Crystal  Symmetry  Theory  Remark  Heat of formation [eV/atom]  lab value
HfTi4C5  C2/m  PET-OMat-S (machine-learned potential)  -  -0.9  -
Sc<sub>4</sub>ZrRh<sub>5</sub>  P4/mmm  r²SCAN+SOC  doubtful: it includes the strain energy of another functional's geometry  -1.0  -
Cr3W3Os2S8  P1  MACE-MPA-0 (machine-learned potential)  -  -0.3  -
GaP  P42/mnm  HSE06  -  -0.4  GaP (sphalerite, F-43m): formation enthalpy -24.8 kcal/mol (298 K, from cell with red phosphorus, emf)
Cs<sub>2</sub>MoOCl<sub>5</sub>  I4mm  HSE06  -  -1.7  -
In<sub>3</sub>AlGaP<sub>5</sub>  Pm  r2SCAN  -  -0.4  -
CaAu2GaAl  P4/nmm  HSE06  doubtful: it includes the strain energy of another functional's geometry  -0.6  -
Sn2PtSe6  P-31m  r2SCAN  doubtful: it includes the strain energy of another functional's geometry  -0.5  -
BaIr<sub>2</sub>B<sub>2</sub>  I4/mmm  PBEsol  -  -0.5  -
V2Mo2S4Te3Se  Pm  r²SCAN+D3(BJ)  doubtful: it includes the strain energy of another functional's geometry  -0.7  -
Mg<sub>3</sub>Y<sub>3</sub>PdCuGa  P-6  r2SCAN  -  -0.5  -
Mn<sub>4</sub>Al<sub>4</sub>SiGe<sub>3</sub>  I4mm  PBEsol  -  -0.3  -
CrIr<sub>3</sub>  P6<sub>3</sub>/mmc  SevenNet-0 (machine-learned potential)  -  -0.3  -
Cu<sub>2</sub>HgIn<sub>2</sub>S<sub>5</sub>  Cm  MACE-MPA-0 (machine-learned potential)  -  -0.4  -
Ni2AlP  P21/c  r²SCAN+rVV10  doubtful: it includes the strain energy of another functional's geometry  -0.6  -
InSn<sub>3</sub>Bi  P2<sub>1</sub>/m  PBEsol  -  0.0  -